DFT results

At the HSE06 on r²SCAN+rVV10 geometries level, NaCl-type GaN with 4.17% Mg and 4.17% Zr substitution on the cation sublattice (stress-free, Ga44Mg2Zr2N48 SQS supercell, one configuration) (remark: not checked against measurements) shows a valence band offset relative to the wurtzite phase (anion-aligned) of 0.21 eV and a conduction-band offset relative to the wurtzite phase, aligned at the anions of -1.03 eV.